| Compound | Symmetry | System | Theory | Remark | Result |
|---|---|---|---|---|---|
| monoclinic C1 N2 Na2 | C2/m, No. 12 | - | rVV10 | doubtful: it includes the strain energy of another functional's geometry | ΔHf -0.58 eV atom⁻¹ |
| tetragonal K1 Na2 O4 P1 | I-42m, No. 121 | - | r2SCAN | - | computed E_gap 5.07 eV |
| Hf4C3O | Cmmm | - | r2SCAN | - | electron-phonon interaction constant lambda 0.394; electronic mean free path at T = 300 K 10.10 nm |
| Rb3KS2 | P-4m2 | - | PBEsol | without LO-TO splitting | highest-frequency Γ mode without LO–TO splitting 181 1/cm |
| monoclinic Al2 I1 Na1 S3 | Cm, No. 8 | -2.25% biaxial strain in the (001) plane, other dimensions held | HSE06 | - | computed Eg (direct) 3.498 eV |
| InGa2 | I4/mmm | on the lattice of InSn2 | r2SCAN | - | computed E_gap 0.00 eV |
| tetragonal Ag1 O4 Sb1 Zn1 | I-4, No. 82 | - | PBEsol | without LO-TO splitting | highest-frequency Γ mode without LO–TO splitting 706 1/cm |
| trigonal Ti-Nb-Ni-Zn compound TiNbNi2Zn2 | P-3m1, No. 164 | - | AM05 | - | volume per atom 13.2 A^3/atom |
| rhombohedral Lu2PbI2 (lutetium lead iodide) | R-3m, No. 166 | -1.5% biaxial strain in the (0001) plane | optB88-vdW | - | average DOS within approximately ±0.2 eV of the Fermi level 0.186 states/eV per atom; strain energy 3.275 meV/atom; ⟨σ∥⟩ (tension positive) -0.966 GPa |
| tetragonal ordered SrTe0.5S0.5 | P4/mmm, No. 123 | - | RPA@r2SCAN | - | mixing energy relative to SrS and SrTe in the Fm-3m structure 109.6 meV/atom |
| rhombohedral ordered Sc0.4In0.4Al0.2N | R3m, No. 160 | - | HSE06 | - | ΔHf -0.90 eV atom⁻¹ |
| orthorhombic ordered Cd0.5Zn0.5O | Pmn21, No. 31 | - | r2SCAN | - | density 6.344 g/cm3; average nearest-neighbor distance 2.019 Å; length of lattice vector a 3.392 Å; b lattice parameter 6.128 Å; unit-cell edge length c 5.284 Å; mean distance d_avg of the 4 nearest atoms from the O site 2.090 Å |
| tetragonal MgSe (magnesium selenide) | P42/mnm, No. 136 | +1.12% shear strain between [001] and [110] | r2SCAN | - | min. optical phonon freq. at Γ (imag. as negative) 14.18 1/cm; directionally averaged lattice thermal conductivity κL at 300 K 10.03 W m⁻¹ K⁻¹; in-plane (⊥ c) lattice thermal conductivity at 300 K 8.916 W m⁻¹ K⁻¹; phonon thermal conductivity along the c-axis at 300 K 12.25 W m⁻¹ K⁻¹; mean κ_lat of the monoisotopic crystal at T = 300 K 10.52 W m⁻¹ K⁻¹ |
| Co6ZnGaSn4 | P6/mmm | - | optB86b-vdW | - | average DOS within approximately ±0.4 eV of the Fermi level 1.049 states/eV per atom; spin polarization ratio near the Fermi energy -45.58 %; maximum local spin moment 0.698 Bohr magnetons |
| tetragonal ordered LaOBr0.25Cl0.25I0.5 | I4mm, No. 107 | - | HSE06 | - | volume per atom 25.7 A^3/atom |
| orthorhombic Br3 Cl1 Cs2 Hg1 | Immm, No. 71 | -0.5% biaxial strain in the (100) plane | AM05 | - | computed E_gap 1.21 eV |